DFT results

compound	symmetry	case	theory	average volume per atom [Å³ per atom]
MoNb9	P4/mmm	-	DFT (PBEsol)	17
carbon disulfide	P4$_{2}$/mnm	+2.25% biaxial strain parallel to (001)	r²SCAN+rVV10	27